Ca4Sn2S3O5 (space group Pm), +1% biaxial strain in the (001) plane, other dimensions held by WC -> calculated E_g^dir 0.674 eV
Zr2TiCo3Cu6 (space group Fmmm) by r2SCAN+rVV10 -> volume 12.8 A^3/atom
Zr2NbMo3 (space group R-3m) by DFT-r2SCAN -> D(E) averaged from about 0.2 eV below to about 0.2 eV above E_F 0.632 states/eV per atom, G_VRH 59.40 GPa, E_Hill 160.7 GPa, stiffness matrix element C11 270.6 GPa, stiffness matrix element C12 148.2 GPa, stiffness matrix element C13 132.7 GPa
Sc2Zr3Co2 (space group C2/m), at 6 GPa by PET-OMat-S (machine-learned potential) -> volume 18.5 A^3/atom
C2H5N11O2 (space group P-1), at 3 GPa by r2SCAN+D3(BJ) -> calculated E_g^dir 1.973 eV
Mn6ZnSnN2 (space group P4/mmm), +3% uniaxial strain along [100], other dimensions held by DFT-r2SCAN -> total magnetic moment per atom 2.10 μ_B/atom
Cu2MnSn (space group Fm-3m), spins up-up-down-down by DFT-HSE06 (remark: doubtful) -> E − E(FM start) 110.5 meV per Mn atom
In3Al2N2As3 (space group R3m) by SevenNet-0 (machine-learned potential) -> volume 21.4 A^3/atom
Ca2IrInO6 (space group C2/m) by DFT (LDA) -> electron spin polarization in an energy window around E_F -32.63 %, maximum spin magnetic moment on a single atom 0.751 Bohr magnetons
LiAgVF6 (space group P312) by DFT-r2SCAN -> maximum spin magnetic moment on a single atom 1.136 Bohr magnetons
AuGeSb (space group F-43m) by rev-vdW-DF2 -> reflectivity at 589 nm 66.02 %, 589 nm refractive index 2.982, optical constant k at λ = 589 nm 4.387, 193 nm refractive index 0.735, optical constant k at λ = 193 nm 2.246
C10H5ClF2As2OS (space group P-1) by rVV10 (remark: doubtful) -> electron band mass 6.23 m_0
TaCo2 (space group Fd-3m), -0.75% biaxial strain in the (001) plane by DFT-PBEsol -> mass per unit volume 13.65 g cm⁻³, ⟨d_NN⟩ 2.466 Å, shortest Co nearest-neighbour distance 2.331 Å, longest Co bond length in the first coordination shell 2.348 Å, ε_zz (z normal to the (001) plane) 0.692 % [experiment: unstrained TaCo2 (α, MgZn2 type, P63/mmc): density = 12.73 g/cm³ (X-ray density, X-ray diffraction)]
Ir8Ni (space group I4/mmm) by HSEsol+SOC -> calculated E_g 0.00 eV
Ru2NiCuAl2 (space group P4mm), at 20 GPa by DFT-r2SCAN -> volume 11.6 A^3/atom
Nb2AgTe4 (space group P3m1) by r2SCAN+rVV10 -> lattice constant a 3.740 Å, c lattice constant 15.05 Å, mass per unit volume 7.326 g cm⁻³, ⟨d_NN⟩ 2.763 Å